DFT results

Q: What does HSE06 on r²SCAN geometries give for InAlP₂:Se (space group P-4m2) with Se substituting 6.25% of P, [Se_P] = 1.4×10²¹ cm⁻³ (atomically ordered alloy, neutral dopants on a regular lattice, r2SCAN cell of the dopant-free crystal, SOC off) (remark: this method missed its lab check)?
A: The theoretical E_g(doped) − E_g(undoped), taken between host-like band edges is -0.026 eV.

Task: estimate the r²SCAN ΔSCF result for Hf-site Mg neighboring Hf-site Ti in monoclinic hafnium oxide (P2₁/c) (charge -2, atom: O with 1 Ti at 1.80 Å, 1 Mg at 2.09 Å and 1 Hf at 2.14 Å, 1.8 Å from the defect) (remark: such values missed their lab check).
Answer: oxygen 1s core-electron binding energy minus its value at the same site in the defect-free lattice -0.51 eV, O 1s core-level binding energy shift relative to the average over O sites in the perfect crystal -0.75 eV, initial-state contribution to the O 1s core-level shift relative to the same site in the perfect crystal -0.19 eV and final-state term of the O 1s CLS (referenced to the equivalent site in the defect-free bulk) -0.32 eV

Task: estimate the HSE06 ΔSCF on r²SCAN+rVV10 geometries result for an Al atom (in AlCl2; bonded to 2 Cl, and to Cl of the surface) of reacted AlMeCl2 (split into AlCl3 (with Cl from the slab, with no bond to the surface) and CH3 (on Si)) on silicon (100) surface in the 2×1 reconstruction with one chlorine atom bonded to each dimer atom (adsorbed at a surface density of 0.85 × 10¹⁴ per cm²) (remark: not checked against measurements; other products may be lower).
Answer: core-level Al 2p3/2 binding-energy shift (relative to Al bonded to C and 2 Cl in gaseous AlMeCl2) -0.41 eV

Task: estimate the r²SCAN + one-dimensional multiphonon theory with HSE06 coupling result for Zr-site Tc in monoclinic zirconia (M_tot = 1 μ_B at q = -4, M_tot = 0 μ_B at q = -5) (remark: one charge is never the lowest (negative U); the repulsion is overstated; such values missed their lab check badly, and real capture can be far faster).
Answer: electron trapping cross-section at 300 K, direct multiphonon mechanism, trap charge -4 before capture 9.1e-23 cm²

Task: estimate the rev-vdW-DF2 result for an ordered monolayer of the thiol C7H8S (R-SH → RS* + ½ H2, R = benzyl) on clean RuAl(110) surface (3.19 molecules/nm², 2 per cell) (remark: this kind of calculation missed its lab check; r2SCAN+rVV10's magnetism here may be an artefact; such tilts were far too large; a ring has leant over, and binds through its carbons).
Answer: avg. tail tilt vs. surface normal 74.5 deg

Task: estimate the HSE06 ΔSCF on r²SCAN+rVV10 geometries result for a Ru atom (in C7H9O3Ru; bonded to 3 C, and to 2 O of the surface) of the adsorbed product of the step O-Ru(EtCp)* + O3 → O-Ru(EtCpO3)* (earlier: Ru(EtCp)(dmpd) binds at O-H and loses dmpd as Hdmpd; dmpd = 2,4-dimethylpentadienyl) on OH-terminated α-cristobalite SiO₂(101) bearing 4.9 single Si–OH groups per square nanometer (adsorbed at a surface density of 0.61 × 10¹⁴ per cm²) (remark: not checked against measurements; the product may have lower forms; about the mean of a spin-split line; less sure for a transition metal in a compound).
Answer: core-level Ru 3d5/2 binding-energy shift (relative to Ru bonded to 10 C in gaseous Ru(EtCp)(dmpd)) 1.38 eV

Task: estimate the rev-vdW-DF2 result for the band of the umbrella of CH3 bonded to Mo and Si (mixed with the antisymmetric deformation of CH3 bonded to Mo and Si; 3 modes per cell) at the reacting site after the step SiMe3(NMe2) → SiMe3* + NMe2* on uncovered (110) face of molybdenum (computational cell 1.1 nm² in area) (remark: such values missed their lab check in r2SCAN+rVV10; the product may have lower forms).
Answer: ω_harm (intensity-weighted mean) 1300 1/cm

Task: estimate the r²SCAN+rVV10 on rev-vdW-DF2 geometries result for an ordered monolayer of the phosphonic acid C7H9O3P (R-PO(OH)2 → RPO3H* + ½ H2, R = benzyl) on clean Ir(111) single-crystal surface (3.93 molecules/nm², 2 per cell) (remark: this kind of calculation missed its lab check; such changes were mostly too negative).
Answer: work function change upon coating -2.24 eV

Task: estimate the GGA-PBEsol result for the band of the C-O stretch of O bonded to C and Ru (one mode per cell) at the reacting site after the step CoCp(CO)2 → Co(C5H5)(CO)* + CO* on uncovered (0001) face of ruthenium (computational cell 1.0 nm² in area) (remark: the product may have lower forms).
Answer: ⟨d⟩ of the stretching bonds 1.250 Å

Task: estimate the RPBE//rev-vdW-DF2 result for Co(CO)₄* dissociation to Co(CO)₃* + CO* on Co-precovered CoAl(110) (Al/Co termination, 17.6 Co adatoms nm⁻²) (slab area 0.91 × 10⁻¹⁴ cm² per cell) (remark: may include the slab's own magnetism).
Answer: transition-state energy referenced to the vapour-phase reactant -1.47 eV

Q: What does r²SCAN+rVV10 give for a polar o-phase (Pca21) Hf₀.₅Zr₀.₅O₂ (111) film with 10 layers of metal ions and vacuum on both sides (c as the polar axis, Hf layers alternating with Zr layers, 45 Å² surface cell with 1 H⁺ bound to the negative side and 1 OH⁻ to the positive side) (remark: not checked against measurements; sensitive to the arrangement of H; the k-mesh can miss a band edge)?
A: The ionization potential (IP) on the positive-polarization side is 6.57 eV, the ionization potential (IP) of the negative polar face is 5.63 eV, the electron affinity χ of the positively poled surface is 2.83 eV, the E_ea (negatively polarised face) is 1.89 eV and the theoretical band gap (counting any surface states) is 3.74 eV.

Task: estimate the r²SCAN on r²SCAN+rVV10 geometries result for a surface W atom (bonded to H and 10 W; level with the adsorbate-free surface's top heavy atom; one of 2 alike) beside the adsorbed product of the step Et* → CH2=CH2* + H* (earlier: Et is adsorbed alone) on bare W(110) (coverage 0.88 per nm²) (remark: the product may have lower forms).
Answer: ground-state QTAIM charge of W 0.12 e, W Bader charge (core-hole state, incl. hole charge) -0.47 e and full span of initial-state W 4f7/2 XPS shifts within the set of like atoms (highest − lowest) 0.08 eV